Simulation summary

## ordered Hf1.5Ti0.5CN in C2/m, neutral Hf vacancy defect (site 3 of 4), 48-atom simulation cell, with respect to the elemental phases
SG4 results
remark: doubtful: it includes the strain energy of another functional's geometry
formation energy: 3.64 eV

## B3Os2 in P63/mmc, (10-10)-oriented surface, thickness t = 7.6 Å
hybrid DFT (HSE06) results
remark: doubtful: it includes the strain energy of another functional's geometry
specific surface energy: 2.92 J m-2

## Br3CaCs in Cmcm, (100)-oriented surface, thickness t = 8.6 Å
DFT (r2SCAN) results
specific surface energy: 0.32 J m-2

## Sc4Te3S9 in Cm
OFR2 results
average DOS within approximately ±0.4 eV of the Fermi level: 0.194 states/eV per atom

## BeCN2 in I-42d, Zn substituting for Be, 1 in 12
DFT (r2SCAN) results
substitution energy E_sub: 1.62 eV

## wolframite-type ScNbO4 in P2/c, (010) surface, 11.3 Å film
DFT (LDA) results
remark: doubtful: it includes the strain energy of another functional's geometry
specific surface energy: 1.14 J m-2

## CCuN2 in Cmcm, (100)-oriented surface, thickness t = 4.5 Å
MS0 results
vacuum work function: 5.57 eV

## α-GeTe, Mo atom occupying a Ge lattice site, substitution level 1/16
hybrid DFT (HSE06) results
theoretical electronic gap between occupied and empty levels: 0.000 eV
cell spin magnetic moment: 4 Bohr magnetons
largest local magnetic moment (spin contribution): 3.057 Bohr magnetons